FeIr2 (C2/m), (001) surface, 12.1 Å film by DFT (PBEsol) (remark: not the ground state) => work function Φ 5.35 eV